DFT results

RPBE//rev-vdW-DF2 gives the reaction WH2Cp2(g) + 26 O3(g) → W(s) + 10 CO2(g) + 26 O2(g) + 6 H2O(g) (remark: this method missed its lab check, putting depositions too far uphill) an electronic energy of reaction of -93.18 eV, a thermodynamic driving force as ΔG of reaction at 200 °C, each gas at 1 bar of -102.97 eV, a thermodynamic driving force as ΔG of reaction at 300 °C, each gas at 1 bar of -105.15 eV and a thermodynamic driving force as ΔG of reaction at 400 °C, each gas at 1 bar of -107.27 eV.